compound & symmetry & theory & remark & result \\
\hline
Sc5HfMn4 & P4/mmm & vdW-DF-cx & doubtful: it includes the strain energy of another functional's geometry & ΔEf 0.2 eV per atom \\
ZnSc2Zr & P4/mmm & SevenNet-l3i5 (machine-learned potential) & - & lowest zone-centre optic mode frequency (negative when imaginary) 89.54 1/cm \\
C22H12O4 & P-1 & r²SCAN+D3(BJ) & - & ΔEf -0.1 eV per atom \\
YPd2Zn3 & P6/mmm & PET-OMAD-S (machine-learned potential) & - & lowest zone-centre optic mode frequency (negative when imaginary) 81.73 1/cm \\